First-principles data

When SnO2 (P42/mnm) is measured, the band gap is 3.6 eV (0 K).
Q: What does PBE give for SnO2 (P6422)?
A: The computed direct band gap is 1.723 eV.

Q: What does rev-vdW-DF2 give for CrTaTe4 (P-6m2)?
A: The E_form is -0.17 eV per atom.